1. cubic Sr8Al7 in P213: r²SCAN net magnetic moment 0.2 μB per atom